Calculations on Mn10FeGe9N20 (I-4) with DFT (r2SCAN) yield a Fermi-level spin polarization magnitude of 100 % and an energy gain of the FM state over the most stable alternative spin configuration of -344 meV per magnetic atom.
Calculations on Co5In11 (P2/m) with DFT (r2SCAN) yield a Fermi-level spin polarization magnitude of 73 % and an energy gain of the FM state over the most stable alternative spin configuration of 14 meV per magnetic atom.
Calculations on NbSi2P4 (R3m) with r2SCAN+D4 (remark: the magnetic order is undecided) yield a Fermi-level spin polarization magnitude of 43 % and an energy gain of the FM state over the most stable alternative spin configuration of 1.9 meV per magnetic atom.